BaSr2Ti3O9 (P-3m1), +0.75% biaxial strain in the (0001) plane
functional: DFT (r2SCAN)
energy relative to the unstrained structure: 1.491 meV atom⁻¹
average in-plane stress (tensile positive): 2.904 GPa

CoCuAl (F-43m), +0.5% biaxial strain in the (111) plane
functional: EAM (force field)
energy relative to the unstrained structure: 0.042 meV atom⁻¹
average in-plane stress (tensile positive): 0.090 GPa

AsCl3 (P2_12_12_1), -1% uniaxial strain along [001]
functional: r2SCAN+D3(BJ)
energy relative to the unstrained structure: 0.266 meV atom⁻¹
stress along the uniaxial loading direction (positive for tension): -0.180 GPa

InGaAlP3 (Cm), +0.8% biaxial strain in the (100) plane
functional: MACE-MPA-0 (machine-learned potential)
energy relative to the unstrained structure: 1.429 meV atom⁻¹
average in-plane stress (tensile positive): 1.256 GPa

CsTiCl3 (P6_3/mmc), -1% biaxial strain in the (0001) plane
functional: PET-OMat-S (machine-learned potential)
energy relative to the unstrained structure: 0.408 meV atom⁻¹
average in-plane stress (tensile positive): -0.228 GPa

Cs3TaO8 (I-42m), +3% biaxial strain in the (110) plane, other dimensions held
functional: DFT (LDA)
energy relative to the unstrained structure: 5.892 meV atom⁻¹
average in-plane stress (tensile positive): 2.069 GPa

VSbO5 (Amm2), +6.75% shear strain between [001] and [010]
functional: DFT-PBE
energy relative to the unstrained structure: 0.600 meV atom⁻¹
shear stress component: 0.488 GPa

Ba2SrTi3O9 (Cmmm), -1.2% uniaxial strain along [100]
functional: SevenNet-l3i5 (machine-learned potential)
energy relative to the unstrained structure: 1.481 meV atom⁻¹
stress along the uniaxial loading direction (positive for tension): -3.094 GPa

SnF4 (I4/mmm), +1.6% biaxial strain in the (001) plane
functional: PET-OMAD-S+D3(BJ) (machine-learned potential)
energy relative to the unstrained structure: 5.663 meV atom⁻¹
average in-plane stress (tensile positive): 4.108 GPa

Ag2Cu3NiSn2 (Amm2), +1% biaxial strain in the (001) plane
functional: CHGNet 0.3.0 (machine-learned potential)
energy relative to the unstrained structure: 0.653 meV atom⁻¹
average in-plane stress (tensile positive): 0.630 GPa

Zr2Nb4C3N3 (P3m1), -2.4% biaxial strain in the (10-10) plane
functional: SevenNet-0 (machine-learned potential)
energy relative to the unstrained structure: 16.68 meV atom⁻¹
average in-plane stress (tensile positive): -9.553 GPa

orthorhombic CaHfO3 (Pnma), +0.5% biaxial strain in the (100) plane
functional: DFT-PBE
remark: doubtful: it includes the strain energy of another functional's geometry
energy relative to the unstrained structure: -4.259 meV atom⁻¹

Mo7CrN8 (P3m1), +3.6% biaxial strain in the (0001) plane, other dimensions held
functional: DFT-PBEsol
energy relative to the unstrained structure: 53.24 meV atom⁻¹
average in-plane stress (tensile positive): 22.62 GPa

spinel CdAl2O4, -1.6% uniaxial strain along [001]
functional: DFT-PBEsol
energy relative to the unstrained structure: 0.988 meV atom⁻¹
stress along the uniaxial loading direction (positive for tension): -1.763 GPa

ordered In0.25Al0.75P0.5As0.5 (Pm), +0.8% biaxial strain in the (001) plane
functional: GFN1-xTB (tight binding)
energy relative to the unstrained structure: 1.059 meV atom⁻¹
average in-plane stress (tensile positive): 0.910 GPa

HfZr4NbN6 (Cm), -1.5% biaxial strain in the (001) plane
functional: PET-MAD-S 1.6 (machine-learned potential)
energy relative to the unstrained structure: 8.324 meV atom⁻¹
average in-plane stress (tensile positive): -7.662 GPa

CuZn2As2O8 (P-1), +0.75% biaxial strain in the (010) plane
functional: MACE-MPA-0 (machine-learned potential)
energy relative to the unstrained structure: 0.469 meV atom⁻¹
average in-plane stress (tensile positive): 0.781 GPa

antifluorite Na2Se, +2% uniaxial strain along [001]
functional: MS2
energy relative to the unstrained structure: 1.239 meV atom⁻¹
stress along the uniaxial loading direction (positive for tension): 0.819 GPa

cubic perovskite BaTiO3, +1.5% shear strain between [110] and [001]
functional: DFT-PBE
remark: doubtful: it includes the strain energy of another functional's geometry
energy relative to the unstrained structure: 1.158 meV atom⁻¹

YScGa2O6 (P2_1/c), -3% biaxial strain in the (001) plane, other dimensions held
functional: SevenNet-0 (machine-learned potential)
energy relative to the unstrained structure: 26.82 meV atom⁻¹
average in-plane stress (tensile positive): -12.47 GPa

MnP-type NiSi (Pnma), +2.25% shear strain between [100] and [010]
functional: GFN1-xTB (tight binding)
remark: doubtful: it relaxed to a cell whose proportions differ from the given one's by over 8%
energy relative to the unstrained structure: 0.763 meV atom⁻¹
shear stress component: 0.829 GPa

PtNiSi2 (Pmc2_1), -4.5% uniaxial strain along [001], other dimensions held
functional: PET-OMAD-S (machine-learned potential)
energy relative to the unstrained structure: 27.27 meV atom⁻¹
stress along the uniaxial loading direction (positive for tension): -15.71 GPa

Sc2InN3 (P-3m1), +2% biaxial strain in the (0001) plane
functional: DFT-PBE
energy relative to the unstrained structure: 11.91 meV atom⁻¹
average in-plane stress (tensile positive): 8.120 GPa

CoAl (P2_13), +4.5% biaxial strain in the (111) plane
functional: PET-MAD-S 1.6 (machine-learned potential)
energy relative to the unstrained structure: 44.21 meV atom⁻¹
average in-plane stress (tensile positive): 12.48 GPa

SrPb3 (Pm-3m), -3% biaxial strain in the (001) plane, other dimensions held
functional: SevenNet-0 (machine-learned potential)
energy relative to the unstrained structure: 15.01 meV atom⁻¹
average in-plane stress (tensile positive): -2.755 GPa

WMo7N8 (P-6m2), -0.8% biaxial strain in the (0001) plane
functional: PET-OMat-S (machine-learned potential)
energy relative to the unstrained structure: 2.873 meV atom⁻¹
average in-plane stress (tensile positive): -5.747 GPa

KFe2BiAs (I4mm), +0.75% biaxial strain in the (100) plane
functional: MACE-MPA-0 (machine-learned potential)
energy relative to the unstrained structure: 0.041 meV atom⁻¹
average in-plane stress (tensile positive): 0.056 GPa

Sn3MgO4, free-standing 2D crystal, +1.5% biaxial strain in its plane
functional: DFT-PBEsol
energy relative to the unstrained structure: 3.843 meV atom⁻¹
mean in-plane stress (σxx + σyy)/2 (negative in compression): 1.173 N/m

anatase TiO2, +3% biaxial strain in the (001) plane
functional: DFT (r2SCAN)
energy relative to the unstrained structure: 19.32 meV atom⁻¹
average in-plane stress (tensile positive): 9.101 GPa

4H-ZnS, +0.5% biaxial strain in the (0001) plane
functional: Stillinger-Weber (force field)
energy relative to the unstrained structure: 0.296 meV atom⁻¹
average in-plane stress (tensile positive): 0.475 GPa

ordered Ga0.875Al0.125P0.375As0.625 (Pm), -2% biaxial strain in the (001) plane
functional: PET-OMAD-S (machine-learned potential)
energy relative to the unstrained structure: 8.865 meV atom⁻¹
average in-plane stress (tensile positive): -3.358 GPa

high quartz (SiO2), +1% biaxial strain in the (11-20) plane
functional: BKS (force field)
energy relative to the unstrained structure: 2.015 meV atom⁻¹
average in-plane stress (tensile positive): 2.309 GPa